At the r²SCAN level, As substituting for Ge in the amorphous layer at the Ti₀.₆₂(Si,Ge)0.38/Si₀.₅Ge₀.₅ interface (site 2, coordinated by 4 Ti, 1 Ge and 1 Si, sample 2) shows a ΔV (doped − undoped) of -0.587 Å3, a residual energy after dopant removal of 0.0013 eV and a residual volume change after dopant removal (absolute value) of 0.45 Å3.